First-principles data

At the DFT (r2SCAN) level, La2Rh3Si5 (space group Ibam, No. 72) shows a ħω_p of 2.54 eV, a square root of the mean-square Fermi velocity of 3.02 ×10⁵ m/s, a ρ·λ of 25.4 ×10⁻¹⁶ Ω m², a minimum plasma frequency of 2.11 eV, a maximum plasma frequency of 2.95 eV and a ρλ product along the best axis of 19.7 ×10⁻¹⁶ Ω m².